Computed values

InFe6Si (R-3m, rhombohedral); r²SCAN; average volume per atom 12.6 Å3/atom